- ordered InTe$_{0.5}$Se$_{0.5}$ in Cm, monoclinic, two-dimensional (2D) nanosheet, 4 layers: PBEsol+D3(BJ) (remark: doubtful) electron affinity χ 4.35 eV
- ferroelectric lithium metatantalate, As$_\text{Li}$ defect, 1 in 8: WC (remark: doubtful: it includes the strain energy of another functional's geometry) substitution energy E$_{sub}$ 5.91 eV
- Ti$_2$Ge(001) surface in I4/mmm, tetragonal, 21.4 Å film: r²SCAN workfunction 3.62 eV
- GaZnTiZr(100) surface in I-4m2, tetragonal, 8.3 Å film: r²SCAN+D3(BJ)-ATM DOS near E$_F$ (about ±0.2 eV) 0.978 states/eV per atom